Ac2O7Si2 [Pnma, orthorhombic] was studied in r2SCAN, where its volume equals 15 Å³/atom.

Sr2LaAlGe2O9 [P3m1] was studied in r2SCAN, where its volume equals 11 Å³/atom.

Within r2SCAN+rVV10, ZnIn [P63/mmc] is found to have a volume of 21 Å³/atom.

Within r2SCAN, Ga3Pd2Y [P6/mmm, hexagonal] is found to have a volume of 17 Å³/atom.

Within r2SCAN, Bi2GeS4 [Pnma] is found to have a volume of 26 Å³/atom.

Al4Ga4OsRu3 [C2, monoclinic] was studied in r2SCAN, where its volume equals 14 Å³/atom.

CdIn2O6Si [Cmc21, orthorhombic] was studied in r2SCAN, where its volume equals 12 Å³/atom.

Within r2SCAN, B2IrRe [Imm2, orthorhombic] is found to have a volume of 11 Å³/atom.

Within r2SCAN, Hg3O12SrTi4 [R3, rhombohedral] is found to have a volume of 12 Å³/atom.

LiAl5S8 [P4332] was studied in r2SCAN, where its volume equals 18 Å³/atom.

Within r2SCAN, Be2O4Zr [Pba2, orthorhombic] is found to have a volume of 9 Å³/atom.

As3BeGa4Na2Ni [R3m, rhombohedral] was studied in r2SCAN, where its volume equals 19 Å³/atom.